Computed values

formula, space group, case, functional, remark, result
rhombohedral Mg3VRh4, R-3m, "(10-10) surface plane, 6.2-Å-thick slab", r2SCAN meta-GGA, -, surface energy 2.0 J/m2
cubic NiSn2, Fm-3m, "neutral Sn_i, periodic cell with 24 atoms", HISS, doubtful, electronic DOS in a window of about ±0.4 eV centered on the Fermi energy 0.382 states/eV per atom
La2Rh4NiAs3, C222, -, PBEsol+DMFT, -, long-time d-shell moment in the paramagnet (maximum over sites) 0.323 μ_B; largest instantaneous d-shell moment m_inst 1.217 μ_B
orthorhombic Mn2PAs, Pmn21, -, MACE-MPA-0 (machine-learned potential), -, bulk elastic modulus 115 GPa
tetragonal Rb2SiH5F, I4mm, "neutral V_Rb, 36-site supercell, all Δμ = 0 relative to the elemental phases", AM05, doubtful: it includes the strain energy of another functional's geometry, formation energy 3.2 eV
PbZnTe2, -, "neutral V_Zn in a sheet, periodic cell with 36 atoms", DFT (PBEsol), doubtful, work function φ 5.5 eV
monoclinic In3AlSb4, C2/m, "(100) surface plane, 7.0-Å-thick slab", DFT (PBEsol), -, nearest-neighbor distance averaged over all atoms 2.848 Å; slab thickness between the outermost nuclei 4.411 Å; separation of the closest pair of atoms 2.727 Å
BaSr2Pd, Cmcm, "Na substituting for Sr, 1 in 12", DFT (PBEsol), -, electronic DOS in a window of about ±0.4 eV centered on the Fermi energy 0.673 states/eV per atom
orthorhombic V3GaC, Cmcm, -, MACE-MPA-0 (machine-learned potential), -, atomic volume 12 Å3/atom
orthorhombic Cs2Pt3Se4, Fmmm, "Br_Se, substitution level 1/16", r²SCAN+D3(BJ), -, net magnetic moment of the simulation cell (spin only) 1 μ_B; largest on-site spin moment 0.199 μ_B
BaCu2Sb2, P4/nmm, "(100) surface, 9.3 Å film", DFT (PBEsol), -, work function φ 3.9 eV
cubic La6In2O, Fm-3m, "neutral La_In, 36-site supercell, all Δμ = 0 relative to the elemental phases", PET-OMat-S (machine-learned potential), -, formation energy 1.4 eV
orthorhombic Pb2CdSnS4, Pmm2, "neutral V_S (site 2 of 4), 32-site supercell, all Δμ = 0 relative to the elemental phases", mBEEF, doubtful: it includes the strain energy of another functional's geometry, formation energy 2.3 eV
trigonal In4NP3, P3m1, "(11-20) surface plane, 6.0-Å-thick slab", PBEsol+D3, doubtful: it includes the strain energy of another functional's geometry, surface energy 0.8 J/m2
cubic NbVMo2, Fm-3m, "(110) surface plane, 8.8-Å-thick slab", WC, doubtful: it includes the strain energy of another functional's geometry, surface energy 2.9 J/m2
trigonal K2AlF6, P-3m1, "(11-20) surface plane, 11.2-Å-thick slab", HSE06 hybrid DFT, -, work function φ 9.3 eV
L12 TiPd3, -, "Sc_Ti, substitution level 1/8", DFT (PBEsol), "doubtful: the k-mesh, or the interpolation on it, may be too coarse", electronic DOS in a window of about ±0.4 eV centered on the Fermi energy 0.280 states/eV per atom
Mg3PdCu, Cmcm, "(100) surface, 8.9 Å film", rev-vdW-DF2, -, work function φ 4.0 eV
tetragonal Sc2RuSn, P4/mmm, "(110) surface plane, 6.8-Å-thick slab", DFT (PBEsol), doubtful, electronic DOS in a window of about ±0.2 eV centered on the Fermi energy 0.777 states/eV per atom
rhombohedral Ni2AgSn4, R-3m, "(10-11) surface plane, 10.9-Å-thick slab", BEEF-vdW, -, electronic DOS in a window of about ±0.2 eV centered on the Fermi energy 0.419 states/eV per atom
monoclinic Ca3Pt4Si2, C2/m, "neutral V_Pt (9-fold site), 27-site supercell, all Δμ = 0 relative to the elemental phases", DFT-LDA, doubtful: it includes the strain energy of another functional's geometry, formation energy 1.8 eV
monoclinic K3ScH6, C2/m, -, r2SCAN meta-GGA, -, E_form -0.4 eV/atom
CrPd4, -, "film, in (001) orientation,, thickness ≈ 8 Å, V substituted for the outermost Cr", r2SCAN meta-GGA, doubtful, work function φ 4.8 eV
hexagonal SrZn2, P63/mmc, "(10-10) surface plane, 10.0-Å-thick slab", HSE06 hybrid DFT, -, work function φ 2.4 eV